First-principles data

- O2 adsorbed on α-cristobalite SiO2(101) with 4.9 Si-H per nm², coverage 0.61 per nm², intact: RPBE-D3//r2SCAN+rVV10 (remark: not checked against measurements; at best metastable, as a reacted form is lower in r2SCAN+rVV10) adsorption energy E_ads (negative = exothermic) -0.10 eV
- SiH3Cl* on acac-precovered CoSi(100) (mixed Co–Si termination, 2.6 acac ligands/nm²), 1.56 nm² cell, acac: acetylacetonate: RPBE//rev-vdW-DF2 (remark: the same calculation in rev-vdW-DF2 missed its lab check on clean surfaces) E_ads (negative if bound) 0.33 eV
- SiHCl3 adsorbed on Si-terminated Mo3Si(110) precovered with 14.8 F per nm², 1.35 nm² cell: RPBE//rev-vdW-DF2 (remark: the same calculation in rev-vdW-DF2 missed its lab check on clean surfaces; the surface itself rearranges; the layer rearranges into a lower form than its reference; may include a further rebuilding of the surface) E_ads (negative if bound) 0.18 eV
- CH3CH2CH3/CoSi2(110) with mixed Co/Si termination: rev-vdW-DF2 (remark: this method missed its lab check) E_ads (negative if bound) -0.38 eV, E_form using CH4 gas and H2 gas as references 0.95 eV
- NO on PF3/Mo(110) at a precoverage of 3.6 PF3/nm², supercell area of 1.12 nm²: optB88-vdW//rev-vdW-DF2 (remark: the same calculation in rev-vdW-DF2 missed its lab check on clean surfaces) E_ads (negative if bound) -3.79 eV, adsorption energy relative to that on the clean surface (positive = destabilized) 0.01 eV
- Si2H6 on Rh(211) precovered with C5HF6O2 (hfac) at 1.7 per nm², 1.78 nm² cell, hfac: hexafluoroacetylacetonate: rev-vdW-DF2 (remark: this method missed its lab check on clean surfaces; an adsorbed state may be short-lived; only a state on top of the layer, and a chemisorbed one may have been missed; it may split as it lands; the layer has a lower arrangement that the search missed) E_ads (negative if bound) -0.36 eV
- Ru(acac)2(CO)2 adsorbed on Ru(10-15) precovered with 10.6 B per nm², 1.69 nm² cell, acac: acetylacetonate: r2SCAN+rVV10//rev-vdW-DF2 (remark: the same calculation in rev-vdW-DF2 missed its lab check on clean surfaces; the surface itself rearranges; the search may have missed a lower arrangement of the layer) E_ads (negative if bound) -3.33 eV
- SiH4 adsorbed on Ni/Si-terminated NiSi(111) precovered with 1.9 Me-amd per nm², 1.54 nm² cell, Me-amd: N,N'-dimethylacetamidinate: rev-vdW-DF2 (remark: this method missed its lab check on clean surfaces; an adsorbed state may be short-lived; the search may have missed a lower arrangement of the layer) E_ads (negative if bound) -0.28 eV
- RuO4 adsorbed on chlorinated rutile TiO2(110) with 2.6 terminal and 2.6 bridging Cl per nm², molecularly adsorbed at 0.87 per nm²: ωB97M-V//r2SCAN+rVV10 (remark: not checked against measurements; depends on the slab's thickness) adsorption energy E_ads (negative = exothermic) -1.07 eV
- SiMe4 adsorbed on bare monoclinic HfO2(001), molecularly adsorbed at 0.95 per nm²: rev-vdW-DF2//r2SCAN+rVV10 (remark: not checked against measurements; the surface is metastable, as it has a lower form) adsorption energy E_ads (negative = exothermic) -0.48 eV
- Sc(MeCp)3 adsorbed on Al/Sc-terminated Al3Sc(111) precovered with 3.4 C2H5 per nm², supercell area of 2.03 nm²: optB88-vdW//rev-vdW-DF2 (remark: the same calculation in rev-vdW-DF2 missed its lab check on clean surfaces; the surface itself rearranges; the layer rearranges into a higher form than its reference, and a lower one may exist) E_ads (negative if bound) -1.06 eV, adsorption energy relative to that on the clean surface (positive = destabilized) 0.64 eV
- iPrOH adsorbed on bare β-Si3N4(0001), coverage 0.67 per nm², intact: ωB97M-V//r2SCAN+rVV10 (remark: not checked against measurements; the surface is metastable, as it has a lower form; at best metastable, as a reacted form is lower in r2SCAN+rVV10) adsorption energy E_ads (negative = exothermic) -0.82 eV